DFT results

[rev-vdW-DF2] SiH4 adsorption complex on clean Pd(111), coverage 0.95 per nm², reacted: split into SiH (on Pd) and 3 × H (on Pd), 3 Si-H bonds opened: minimum Si-Pd distance between adsorbate Si and surface Pd = 2.24 Å